First-principles data

* bare Mo(110) versus amorphous SiO2 with 4.1 Si-CH3 per nm², initial uptake of MoCl5 after the inhibitor aniline (100 Pa; a full layer wherever it stays), precursor pressure of 10 Pa: transition-state theory on r2SCAN+rVV10 (no better than guessing on published processes) (remark: this method missed its lab check on sticking probabilities; first steps on ideal surfaces, not a film's selectivity; one patch of a glass that a learned potential made; the limits are for a further step that takes 1 s or no time; the slab may have a lower form; this approach missed its lab check on selectivity; uptake on methylated SiO2 is rough) lower limit of log10 of the uptake rate on Mo(110) over that on methylated SiO2 (250 °C) 18.3, lower limit of log10 of the uptake rate on Mo(110) over that on methylated SiO2 (400 °C) 13.6, lower limit of log10 of the uptake rate on Mo(110) over that on methylated SiO2 (550 °C) 11.2, upper limit of log10 of the uptake rate on Mo(110) over that on methylated SiO2 (250 °C) 21.9, upper limit of log10 of the uptake rate on Mo(110) over that on methylated SiO2 (400 °C) 18.2, upper limit of log10 of the uptake rate on Mo(110) over that on methylated SiO2 (550 °C) 15.8